formula, functional, remark, result
bond scission of adsorbed CH₃OH that gives CH₂OH* and H* on ruthenium (101̄5), harmonic transition-state theory on r2SCAN+rVV10//rev-vdW-DF2, the same calculation in rev-vdW-DF2 missed its lab check on barriers, log10(kf/s⁻¹) at 200 °C 9.3; log10(kf/s⁻¹) at 300 °C 9.7; log10(kf/s⁻¹) at 400 °C 10.0; log10 of the reverse reaction rate per site in s⁻¹ at unit coverages and 300 °C 4.8; log10 of the reactive sticking coefficient at 300 °C 0.0
the reaction MoCp(CO)(NO)* → MoCp(NO)* + CO* on Mo(321), harmonic transition-state theory on r2SCAN+rVV10//rev-vdW-DF2, "the same calculation in rev-vdW-DF2 missed its lab check on barriers; the barrier may be far too high, as the path may not begin at the reactant's lowest pose; only an estimate, as no saddle converged", log10(kf/s⁻¹) at 200 °C 6.5; log10(kf/s⁻¹) at 300 °C 7.5; log10(kf/s⁻¹) at 400 °C 8.3; log10 of the reverse reaction rate per site in s⁻¹ at unit coverages and 300 °C 7.2